Calculations on NbSeCl3 (space group P2/c) with r²SCAN+D4 yield a density of 3.63 g/cm³ and an energy above competing phases of -7 meV/atom. Calculations on Ge1 Pd2 Te6 (space group P-3m1) with r2SCAN yield a density of 7.48 g/cm³, an energy above competing phases of 34 meV/atom, a cohesive energy of 3.06 eV/atom and a states at Fermi level of 0.44 per eV per atom. Calculations on Ag1 O1 (space group P42/mmc) with r2SCAN yield a density of 7.08 g/cm³, an energy above competing phases of -34 meV/atom, a cohesive energy of 3.01 eV/atom and a states at Fermi level of 0.42 per eV per atom. In experiments on Ag1 O1 (P21/c), the density is 7.44 g/cm³ (293 K). Calculations on Cl3 Ge2 I1 (space group Pm) with r²SCAN+rVV10 yield a density of 3.58 g/cm³, an energy above competing phases of 52 meV/atom and a cohesive energy of 3.00 eV/atom. With r2SCAN, we obtain for Al1 La1 O5 Sr2 (space group Fmmm) a density of 5.42 g/cm³, an energy above competing phases of 21 meV/atom and a cohesive energy of 6.13 eV/atom. Calculations on Ba8CaTe3O18 (space group P-3) with r2SCAN yield a density of 6.11 g/cm³, an energy above competing phases of 28 meV/atom and a cohesive energy of 5.06 eV/atom. Calculations on Cd2 Rb1 (space group Imma) with r2SCAN yield a density of 5.09 g/cm³, an energy above competing phases of 35 meV/atom, a cohesive energy of 1.01 eV/atom and a states at Fermi level of 0.60 per eV per atom. With r2SCAN, we obtain for α-Zr(SO4)2 (spin polarization neglected) a density of 3.63 g/cm³ and a cohesive energy of 5.16 eV/atom. In experiments on Zr(SO4)2 (α, Pnma), the density is 3.71 g/cm³ (single crystal, direct density measurement). With r2SCAN, we obtain for LuNi2Ge2 (space group I4/mmm) a density of 9.43 g/cm³, an energy above competing phases of -27 meV/atom, a cohesive energy of 4.93 eV/atom and a states at Fermi level of 0.59 per eV per atom. With PBEsol, we obtain for Li1 N3 Nb1 Zr1 (space group Imm2) a density of 6.09 g/cm³ and a states at Fermi level of 0.16 per eV per atom. Calculations on Ba1 Cl6 Pb2 (space group P-62m) with vdW-DF-cx yield a density of 5.39 g/cm³. With r2SCAN, we obtain for Fe1 Se2 Zr6 (space group P-62m) a density of 7.21 g/cm³, an energy above competing phases of 42 meV/atom, a cohesive energy of 5.57 eV/atom and a states at Fermi level of 0.84 per eV per atom. With r2SCAN, we obtain for Bi6 O12 U1 (space group R-3) a density of 8.96 g/cm³, an energy above competing phases of -13 meV/atom and a cohesive energy of 4.55 eV/atom. With r²SCAN+rVV10, we obtain for In1 Te1 Tl1 (space group R-3m) a density of 7.67 g/cm³, a cohesive energy of 2.78 eV/atom and a states at Fermi level of 0.347 per eV per atom. Calculations on Li3NbO3 (space group P-6m2) with r2SCAN yield a density of 4.00 g/cm³, an energy above competing phases of 189 meV/atom and a cohesive energy of 4.96 eV/atom. With r²SCAN+rVV10, we obtain for Cl1 F3 Sn2 (space group P213) a density of 4.77 g/cm³, an energy above competing phases of -19 meV/atom and a cohesive energy of 3.98 eV/atom.